Computed values

Ru4Pt2Ga7 (I4/mmm)
functional: r²SCAN
calculated band gap E_g: 0.00 eV

rhombohedral Bi4Sb3Cl21 (R3)
functional: HSE06
calculated band gap E_g: 3.18 eV

tetragonal Mo2MgO6 (P42/mnm)
functional: r2SCAN+rVV10
calculated band gap E_g: 1.34 eV

tetragonal SnIn2AcBa4O10 (P4/mmm)
functional: PBEsol
calculated band gap E_g: 0.00 eV

Ba2Bi2O5 (P21/c)
functional: DD-RSH-CAM with spin-orbit coupling
calculated band gap E_g: 3.58 eV

cubic RuHfSb (F-43m)
functional: r²SCAN
calculated band gap E_g: 0.00 eV

triclinic AlGa3Sm4Sr4O16 (P1)
functional: HSE06
remark: 4f levels left out
calculated band gap E_g: 5.44 eV

Cs2TiO3 (Cmcm)
functional: HSE06
calculated band gap E_g: 5.08 eV